MgMnTe2 (space group P-4m2) by r2SCAN+DMFT at 600 K with no U on the anions => optical absorption coefficient α at λ = 633 nm (DMFT) 0.0 per μm, Eg (paramagnetic, DMFT optics) 2.4 eV